the complex between the products SiCl2(NH2)(CH2CH2CH3) and SiCl(NH2)3 of the gas-phase reaction of SiCl3(CH2CH2CH3) with Si(NH2)4 (singlet; second reactant: a molecular model of an amino group; surface modeled: silicon nitride) was studied in PW6B95-D3(BJ)//ωB97X-D3(BJ) (remark: not checked against measurements), where its enthalpy at 298 K relative to the separated reactants equals -42.0 kJ/mol. the gas-phase dissociative ionization e⁻ + SiMe3I → SiMe2I + CH3⁺ + 2 e⁻ was studied in PBE0-D3(BJ)//ωB97X-D3(BJ) (remark: not checked against measurements), where its thermochemical threshold energy at 0 K equals 13.72 eV. Within PBE0-D3(BJ)//ωB97X-D3(BJ), the gas-phase ion-pair formation e⁻ + Mn(MeCp)(CO)2 → Mn(MeCp)(CO)⁻ + CO⁺ + e⁻ (remark: not checked against measurements; a ground state's spin is unsure) is found to have a thermochemical threshold energy at 0 K of 14.52 eV. the gas-phase dissociative ionization e⁻ + ZrEtCl2 → ZrCl2⁺ + C2H5 + 2 e⁻ was studied in PBE0-D3(BJ)//ωB97X-D3(BJ) (remark: not checked against measurements), where its thermochemical threshold energy at 0 K equals 10.16 eV. A surface O atom (bonded to 2 H and Zr; accepting an H bond from O, donating an H bond to O; 0.6 Å above the adsorbate-free surface's top heavy atom) beside reacted acetylacetone (enol) (split into C5H7O2 (on Zr) and H (on O)) on hydroxylated monoclinic ZrO2(-111), with 4.5 bridging OH per nm² (coverage 0.75 per nm²) was studied in PBEsol ΔSCF on r²SCAN+rVV10 geometries (remark: its lab check passed, but had no case like this; other products may be lower), where its core-level O 1s binding energy (from the vacuum level of the adsorbate-free surface, calibrated to one measured line) equals 538.06 eV and its core-level O 1s binding-energy shift (relative to the substrate's own line) equals 3.23 eV. C trapped at a vacancy of Al in AuAl2 (Fm-3m) (C next to 4 Al and 1 Au, host Au displaced off the lattice sites, including the vacancy's formation, C taken from diamond, removed Al referred to the pure element) was studied in r²SCAN+rVV10 on rescaled r²SCAN geometries (remark: not checked against measurements), where its solution energy (without zero-point energy) equals 3.77 eV. Within r²SCAN + transition-state theory, oxygen vacancy in amorphous InGaZnO4 (cooling rate 3 K/ps) (168-atom cell, configuration 7) (remark: a learned potential made the glass; not checked against measurements; the highest saddle's energy is only estimated) is found to have a log10 of the defect's diffusivity in cm²/s (charge +2, at 100 °C) of -19.5, a log10 of the defect's diffusivity in cm²/s (charge +2, at 200 °C) of -16.1, a log10 of the defect's diffusivity in cm²/s (charge +2, at 300 °C) of -13.8 and a log10 of the defect's diffusivity in cm²/s (charge +2, at 400 °C) of -12.3. A C atom (bonded to H, 2 C and Ru; one of 4 alike) of intact adsorbed Ru(EtCp)2 on adsorbate-free Mo (110) facet (adsorption density 0.89 nm⁻²) was studied in PBEsol ΔSCF on r²SCAN+rVV10 geometries (remark: its lab check passed, but had no case like this; partly dissociated, with a bond stretched by over 18%), where its core-level C 1s binding energy (from the Fermi level, calibrated to one measured line) equals 284.51 eV. Within r²SCAN+rVV10, polar orthorhombic (Pca21) Hf0.5Zr0.5O2 with Sr on 6.25% of the cation sites and compensating vacancies on 3.12% of the O sites ((111) film at -2% biaxial strain, one quasi-random Hf15Zr15Sr2O62 cell, single domain, axis 1 the long one and 3 along the polarization as counted from fluorite) (remark: not checked against measurements) is found to have a piezoelectric constant d33,f of a clamped film (along its normal) of -6.31 pm/V. one Ca atom on free-standing monolayer 1H-MoS2 with O in place of one S of the upper face was studied in RPBE on r²SCAN+rVV10 geometries (remark: the same calculation in r2SCAN+rVV10 missed its lab check; may not be converged), where its binding energy (at its deepest site, against the free atom, positive if bound) equals 1.34 eV, its energy relative to the free atom (at the transition state for passing through) equals 5.01 eV, its energy relative to an adatom on the pristine sheet (at its deepest site) equals -0.59 eV and its energy relative to an adatom on the pristine sheet (at the transition state for passing through) equals 5.76 eV. Substitutional Ni on the Hf site in monoclinic HfO2 (P21/c) (charge -1, spin 1/2, about C1 symmetry, nucleus: Hf with 7 O at 2.04 to 2.25 Å, 3.78 Å from the atom with the most spin) was studied in PBEsol on HSE06 geometries (remark: the ground state is unsure), where its net spin on the atom (in its Voronoi cell) equals -0.001 electrons. Within ωB97M(2) with measured sublimation enthalpies and rev-vdW-DF2's formation energy of the solid, the reaction Co(CO)3(NO)(g) + 2 SiH4(g) → CoSi2(s) + 3 CO(g) + 4 H2(g) + NO(g) (remark: the same calculation in ωB97M-V missed its lab check) is found to have a reaction enthalpy at 298 K of 2.50 eV. the aqueous conversion of [Cd(NH2OH)(OH)(H2O)4]⁺ (octahedral, singlet, ligand bound by 1 amine N, protonated at O on N) to [Cd(NH2OH)(OH)(H2O)3]⁺ (trigonal bipyramidal, singlet, ligand bound by 1 amine N, protonated at O on N) (balanced by liquid water; ligand, in any protonation state: hydroxylamine) was studied in PBE0-D3(BJ)/SMD//B3LYP-D4 with no outer waters (remark: not checked against measurements), where its standard Gibbs energy change at 25 °C equals 2.7 kJ/mol. An O atom (bonded to 2 In and 2 Zn; 2.61 Å from the defect) at interstitial H (charge -1; as H on metal; nearest metals In at 1.8 Å, Zn at 1.9 Å, In at 2.7 Å, Zn at 2.8 Å and Zn at 3.6 Å) in amorphous In-Ga-Zn oxide (In:Ga:Zn = 5:1:3) was studied in HSE06 on r²SCAN geometries (remark: such values missed their lab check; a learned potential made the glass; usually not the lowest form at this charge), where its quadrupole coupling C_Q of ¹⁷O equals 2.72 MHz. Within DD-r²SCAN, substitutional Tc on the Ga site in monoclinic Ga2O3 (6-fold O-coordinated Ga site, mean distance 2.00 Å, total magnetic moment 1 μB for q = +3 and 2 μB for q = +2, metastable configuration for q = +3) (remark: such values missed their lab check) is found to have an emission width at 0 K (electron capture at charge +3) of 0.52 eV. polar o-Hf0.5Zr0.5O2 with 12.5% of the cations replaced by Y and 3.12% of the O sites left vacant as compensation (Hf14Zr14Y4O62 SQS (one configuration), (111) film, in-plane strain 0% biaxial, single domain, long axis labelled 1, polarization axis labelled 3 with its sense taken from the fluorite parent) was studied in DFT (LDA) (remark: not checked against measurements), where its piezoelectric constant e33 equals -0.65 C/m², its piezoelectric constant e31 equals 0.61 C/m², its piezoelectric constant e32 equals -0.95 C/m², its piezoelectric constant e15 equals 0.32 C/m² and its piezoelectric constant e24 equals 0.95 C/m².